DFT results

GeScSbTe4 [R3m], +1.6% biaxial strain in the (0001) plane / rev-vdW-DF2 / lattice strain Δd/d0 of the (0001) planes: -1.550 %
ZnSe (zinc monoselenide) [P4/nmm, no. 129] / r2SCAN+D3(BJ) / Hill shear modulus: 19.24 GPa / Hill-averaged Young's modulus: 46.80 GPa / E − EWZ: 194.3 meV per atom / Hill-averaged Poisson ratio: 0.216; vs measured: ZnSe (F-43m): shear modulus 29.1 GPa, Young's modulus 69 GPa, Poisson's ratio 0.28 (polycrystal, CVD)
GeO8Ti3 [P3m1, no. 156], +2% biaxial strain in the (11-20) plane, other dimensions held / revTPSS / calculated lowest direct bandgap: 3.456 eV
GeHf2O8Si [I-4m2, no. 119], on the lattice of Hf2SnSiO8 / DFT (r2SCAN) / average electron effective mass: 0.55 m0
copper cobalt sulfide CuCo5S8 [F-43m, no. 216] / vdW-DF-C09 / electronic density of states near the Fermi level (within about 0.4 eV): 0.588 states/eV per atom
B2Ga3NP4 [R3m, no. 160], +2.25% shear strain between [0001] and [11-20] / DFT (r2SCAN) / E_strained − E_unstrained: 1.671 meV per atom / tangential stress: 1.594 GPa
ordered CdSe0.5Te0.5 [P4/mmm, no. 123], at 1.5 GPa / DFT (PBEsol) / electronic density of states near the Fermi level (within about 0.2 eV): 0.365 states/eV per atom / mean Fermi speed: 4.872 10⁵ m/s / Hill shear modulus: 28.44 GPa / Hill-averaged Young's modulus: 75.13 GPa / elastic tensor component C11: 105.8 GPa / elastic tensor component C12: 64.15 GPa
magnesium aluminum tantalum oxide Mg2AlTaO6 [Fm-3m, no. 225] / MACE-MPA-0 (machine-learned potential) / cell volume per atom: 11 A^3/atom
ordered Hf0.5Zr0.5O2 [P-4m2, no. 115], -0.8% uniaxial strain along [110] / DFT (PBE) / average electron effective mass: 0.89 m0
ordered CdSe0.75Te0.25 [Cm, no. 8], +2.25% shear strain between [010] and [100] / DFT (PBEsol) / E_strained − E_unstrained: 0.515 meV per atom / tangential stress: 0.247 GPa
niobium molybdenum rhenium sulfide NbMo2ReS8 [P3m1, no. 156], -1.5% biaxial strain in the (0001) plane / rev-vdW-DF2 / magnetic moment: 0.0 μB/atom
ordered Ta0.5Nb0.5P [C2/m, no. 12] / MACE-MPA-0 (machine-learned potential) / lowest optical-branch frequency at the BZ center (negative for an imaginary mode): -86.14 cm-1
NaLiLa2Ti4O12 [P1] / hybrid DFT (HSE06) / calculated bandgap: 3.8 eV
PtS2Se2W [Imm2, no. 44] / DFT (PBE) / electronic density of states near the Fermi level (within about 0.4 eV): 0.487 states/eV per atom
GeP2Pb [P3m1, no. 156], -2.4% biaxial strain in the (0001) plane / PBE+D3(BJ) / calculated bandgap: 0.0 eV
ZrTiVN [P-6m2], -1% biaxial strain in the (0001) plane / DFT (PBEsol) / cell volume per atom: 14 A^3/atom
ZrTiSi2 [Pmn21], +1.6% biaxial strain in the (010) plane / rSCAN / electronic density of states near the Fermi level (within about 0.2 eV): 0.277 states/eV per atom
ordered Ni2Ge0.25Si0.75 [Imm2, no. 44], at 8 GPa / GFN1-xTB (tight binding) / cell volume per atom: 11 A^3/atom
Al2SeS, sheet, on the lattice of Ga2SeS / PBE0@PBE (remark: doubtful) / electron affinity: 3.4 eV
NaSrIn3P4 [P-43m] / DFT (PBE) / lowest optical-branch frequency at the BZ center (negative for an imaginary mode): 65.17 cm-1
ordered Sn0.375Ge0.625 [P3m1, no. 156], +1.5% uniaxial strain along [11-20] / PW91 / calculated bandgap: 0.0 eV
PbS3Si [R3c, no. 161], +2% uniaxial strain along [0001], other dimensions held / WC / calculated bandgap: 1.4 eV
AgSn intermetallic [P3m1, no. 156] / DFT (r2SCAN) / mean Fermi speed: 11.61 10⁵ m/s
ScGaAlN3 [P3m1] / DFT (PBE) / cell volume per atom: 12 A^3/atom